| compound | symmetry | theory | result |
|---|---|---|---|
| K3ZrSe3 | C2/m | r²SCAN+rVV10 | Bader volume averaged over K sites 23.7 Å3; Bader volume averaged over Zr sites 18.6 Å3; Bader volume averaged over Se sites 48.1 Å3 |
| NbNiZn intermetallic | Pmma, No. 51 | r2SCAN | Bader volume averaged over Nb sites 14.2 Å3; Bader volume averaged over Ni sites 13.0 Å3; Bader volume averaged over Zn sites 14.4 Å3 |
| sodium uranium telluride Na₄UTe₅ | I4/m, No. 87 | r²SCAN+rVV10 | Bader volume averaged over Na sites 10.0 Å3; Bader volume averaged over U sites 22.1 Å3; Bader volume averaged over Te sites 50.3 Å3 |
| rubidium protactinium chloride RbPaCl₅ | C2/c, No. 15 | r²SCAN+rVV10 | Bader volume averaged over Rb sites 29.1 Å3; Bader volume averaged over Pa sites 19.9 Å3; Bader volume averaged over Cl sites 34.1 Å3 |